Simulation summary

MgO (space group Fm-3m), Ga on Mg's site next to interstitial H, charge +1, spin 1/2, about C4v symmetry, nucleus: Mg with 6 O at 2.08 to 2.12 Å, 4.46 Å from the atom with the most spin, mean of 4 alike by DD-PBE0 on HSE06 geometries (remark: this charge is never the stable one) -> ²⁵Mg quadrupolar coupling constant C_Q -1.06 MHz, atomic spin population (Voronoi partitioning) 0.006 electrons